At the r2SCAN+U level, LiNiVO4 in P4_122, No. 91 shows a bulk modulus of 135 GPa. According to r2SCAN, ThMg2Si2 in P4/mmm, No. 123 has a bulk modulus of 85 GPa.